Computed values

* double perovskite MgLa₂TiO₆, +0.75% shear deformation between [010] and [100]: DFT-PBEsol electron effective mass m* 2.04 mₑ
* alpha-NaS [P6̄2m, No. 189]: DFT-PBE electron effective mass m* 0.38 mₑ
* CaCdMo₂O₈ [I4̄, No. 82]: DFT-PBE electron effective mass m* 1.13 mₑ
* HfGeSi2O8 [Imm2], -2% biaxial strain in the (001) plane: AM05 electron effective mass m* 0.40 mₑ
* B₂CS [R3m, No. 160], under 1.5 GPa: DFT (LDA) electron effective mass m* 0.37 mₑ
* ZrPCl [P4̄m2, No. 115]: DFT (LDA) electron effective mass m* 0.17 mₑ
* Y₃NbO₇ [Cmmm, No. 65], under 5 GPa: PW91 (remark: doubtful) electron effective mass m* 0.88 mₑ
* GaAl2N3 [P3m1]: GLLB-SC electron effective mass m* 0.30 mₑ
* HfSiO4 [P63mc]: AM05 electron effective mass m* 0.56 mₑ
* In3AlP3As [Aem2], -1% uniaxial strain along [010]: DFT-PBEsol electron effective mass m* 0.07 mₑ
* sapphire (Al₂O₃), -3.6% (0001) biaxial strain: optB88-vdW electron effective mass m* 0.40 mₑ
* MoSSe [P6̄m2, No. 187]: r2SCAN+rVV10 electron effective mass m* 0.62 mₑ
* La₂ScAlO₆ [I4/m, No. 87], +3% (001) biaxial strain: DFT-PBEsol electron effective mass m* 0.75 mₑ
* HfZrGe₂O₈ [I4̄, No. 82]: DFT-PBE electron effective mass m* 0.82 mₑ
* GeS₂ [P6₂22, No. 180]: DFT-PBEsol electron effective mass m* 0.17 mₑ
* 2H-CuInO₂ [P6₃/mmc, No. 194], uniaxial [0001] strain of +2%: AM05 (remark: doubtful: the gap is so narrow that the bands may be inverted) electron effective mass m* 0.47 mₑ